* YBiTe3 (No. 160): r2SCAN and r2SCAN+rVV10 total (electronic + ionic) dielectric constant 30.7
* Ba3CuPtO6 (C2/c): r2SCAN and HSE06 total (electronic + ionic) dielectric constant 12.7
* Ca4Ru2O9 (No. 14): r2SCAN and HSE06 total (electronic + ionic) dielectric constant 19.7
* CdTe (P6422): r2SCAN and r2SCAN+rVV10 total (electronic + ionic) dielectric constant 17.7; vs experimental value: CdTe (phase not stated): static permittivity = 10.6 (297 K, component 11, from infrared measurement)
* CaCuO2 (No. 63): r2SCAN and HSE06 total (electronic + ionic) dielectric constant 12.4
* Ag2Nb4O11 (No. 9): r²SCAN total (electronic + ionic) dielectric constant 145.0
* CoSeO3·H2O (P21/c): r2SCAN+U+rVV10 and HSE06 total (electronic + ionic) dielectric constant 6.1
* Hf2TeS6 (No. 12): r2SCAN and r2SCAN+rVV10 total (electronic + ionic) dielectric constant 60.8
* M-type hexaferrite SrFe12O19: r2SCAN+U and HSE06 total (electronic + ionic) dielectric constant 24.2
* chalcopyrite BeGeN2: r²SCAN total (electronic + ionic) dielectric constant 9.1
* Ba2TiOF6 (No. 9): r²SCAN total (electronic + ionic) dielectric constant 11.9
* Li4Zn(NH2)6 (No. 20): r²SCAN total (electronic + ionic) dielectric constant 5.0